With DFT-HSE06, we obtain for interstitial H near the interface of SiO2 on Si0.75Ge0.25(001) strained to Si (3.9 Å into the Si0.75Ge0.25 from interface 2, bonded to 2 Si at charge +1, bonded to 1 Si at charge -1) (remark: one site in one model; shallow levels aren't counted) a preferred charge state in the p-type limit (Fermi level at the Si0.75Ge0.25 VBM) of 1 e and a thermodynamically stable charge state at EF = E_CBM in Si0.75Ge0.25 of -1 e.

Calculations on interstitial H near the interface of pseudomorphic Si0.75Ge0.25 on Si(001) (1.3 Å into the Si0.75Ge0.25 from interface 1, bonded to 2 Si at charge +1, bonded to 1 Si at charge -1) with HISS (remark: one site in one model; shallow levels aren't counted; its depth differs with its charge) yield a preferred charge state in the p-type limit (Fermi level at the Si0.75Ge0.25 VBM) of 1 e and a thermodynamically stable charge state at EF = E_CBM in Si0.75Ge0.25 of -1 e.

With TASK, we obtain for a Ge2Si≡Si• center near the interface of HfO2/SiO2 with Si0.75Ge0.25(001) coherently strained to Si (0.6 Å into Si0.75Ge0.25 from interface 4, bottom Si0.75Ge0.25 (001) face / SiO2) (remark: one site in one model; shallow levels aren't counted) a preferred charge state in the p-type limit (Fermi level at the Si0.75Ge0.25 VBM) of 0.00 e and a thermodynamically stable charge state at EF = E_CBM in Si0.75Ge0.25 of -1 e.